{"formula": "Ba3Zn2Ge4", "sg": "#12", "xc": "PBEsol", "lowest optical phonon at the zone centre (negative if imaginary) [cm⁻¹]": 43.91}
{"formula": "KInH", "sg": "#166", "xc": "PET-MAD-S 1.6 (machine-learned potential)", "lowest optical phonon at the zone centre (negative if imaginary) [cm⁻¹]": 99.25}
{"formula": "SnGe4Se4Te", "sg": "R3m", "xc": "PET-MAD-S 1.6 (machine-learned potential)", "lowest optical phonon at the zone centre (negative if imaginary) [cm⁻¹]": 34.75}
{"formula": "YNi2In", "sg": "#166", "xc": "MACE-MPA-0 (machine-learned potential)", "lowest optical phonon at the zone centre (negative if imaginary) [cm⁻¹]": 85.54}
{"formula": "CaPdAgZn", "sg": "#160", "xc": "PBEsol", "lowest optical phonon at the zone centre (negative if imaginary) [cm⁻¹]": 75.29}
{"formula": "Sr2PdIn2Sn4", "sg": "I4/mmm", "xc": "PBEsol", "lowest optical phonon at the zone centre (negative if imaginary) [cm⁻¹]": 40.62}
{"formula": "Ag2TcBr6", "sg": "#148", "xc": "optB88-vdW", "lowest optical phonon at the zone centre (negative if imaginary) [cm⁻¹]": 26.56}
{"formula": "Mn3C2", "sg": "#167", "xc": "PET-OMat-S (machine-learned potential)", "lowest optical phonon at the zone centre (negative if imaginary) [cm⁻¹]": 147.8}
{"formula": "Pt3Ni7", "sg": "Pmm2", "xc": "PBEsol", "lowest optical phonon at the zone centre (negative if imaginary) [cm⁻¹]": 56.29}
{"formula": "PdAu3Al", "sg": "#12", "xc": "SevenNet-0 (machine-learned potential)", "lowest optical phonon at the zone centre (negative if imaginary) [cm⁻¹]": 30.23}
{"formula": "Zr2TaC2N", "sg": "#156", "xc": "SevenNet-0 (machine-learned potential)", "lowest optical phonon at the zone centre (negative if imaginary) [cm⁻¹]": 89.73}
{"formula": "Ti2Ni3Cu", "sg": "#164", "xc": "PET-OMat-S (machine-learned potential)", "lowest optical phonon at the zone centre (negative if imaginary) [cm⁻¹]": 93.99}
{"formula": "GaB2P3", "sg": "#44", "xc": "PBEsol", "lowest optical phonon at the zone centre (negative if imaginary) [cm⁻¹]": 135.7}
{"formula": "GaTaO4", "sg": "#109", "xc": "MACE-MPA-0 (machine-learned potential)", "lowest optical phonon at the zone centre (negative if imaginary) [cm⁻¹]": 96.02}
{"formula": "RhPtCu4", "sg": "#123", "xc": "PBEsol", "lowest optical phonon at the zone centre (negative if imaginary) [cm⁻¹]": 81.54}
{"formula": "Sc6Zr2Ag", "sg": "#189", "xc": "PET-OMat-S (machine-learned potential)", "lowest optical phonon at the zone centre (negative if imaginary) [cm⁻¹]": 70.51}
{"formula": "InGaAlP3", "sg": "#36", "xc": "SevenNet-l3i5 (machine-learned potential)", "lowest optical phonon at the zone centre (negative if imaginary) [cm⁻¹]": 60.27}
{"formula": "Sb2SeTe2", "sg": "P2/m", "xc": "PET-OMAD-S+D3(BJ) (machine-learned potential)", "lowest optical phonon at the zone centre (negative if imaginary) [cm⁻¹]": 24.59}
{"formula": "Na2AuCoO4", "sg": "#38", "xc": "MACE-MPA-0 (machine-learned potential)", "remark": "not the ground state", "lowest optical phonon at the zone centre (negative if imaginary) [cm⁻¹]": 86.48}
{"formula": "CoCu2Al", "sg": "#160", "xc": "EAM (force field)", "lowest optical phonon at the zone centre (negative if imaginary) [cm⁻¹]": 60.39}
{"formula": "BaAgF5", "sg": "P-1", "xc": "SevenNet-l3i5 (machine-learned potential)", "lowest optical phonon at the zone centre (negative if imaginary) [cm⁻¹]": 43.82}
{"formula": "MgAg3ZnGa", "sg": "#11", "xc": "PET-OMat-S (machine-learned potential)", "lowest optical phonon at the zone centre (negative if imaginary) [cm⁻¹]": 50.89}
{"formula": "TiRuO3", "sg": "#11", "xc": "PBEsol", "lowest optical phonon at the zone centre (negative if imaginary) [cm⁻¹]": 90.17}
{"formula": "Co3NiCu3", "sg": "#44", "xc": "r2SCAN", "lowest optical phonon at the zone centre (negative if imaginary) [cm⁻¹]": 79.16}